DFT results

Task: estimate the DFT (r2SCAN) result for Ta3SiN4 (Pm-3m, cubic).
Answer: net magnetization 0.00 μB/atom